DFT results

BaTe2 in C2/c, monoclinic by HSE -> calculated energy gap 0.98 eV
ErLuAg2O4 in P-3m1, trigonal by HSE (remark: 4f levels left out) -> calculated energy gap 3.62 eV
C4H12F6N10Si in P-1 by HSE -> calculated energy gap 5.46 eV
Y2Cr4Co3C3 in C2/c, monoclinic by r²SCAN -> calculated energy gap 0.00 eV
Cu2NiF9 in C2, monoclinic by HSE -> calculated energy gap 3.22 eV
Am2VO4 in I4/mmm, tetragonal by HSE -> calculated energy gap 0.69 eV
Ca4CoNi2C5 in C2/m, monoclinic by r²SCAN -> calculated energy gap 0.33 eV
Ag3InSn2 in Cmcm, orthorhombic by r²SCAN -> calculated energy gap 0.00 eV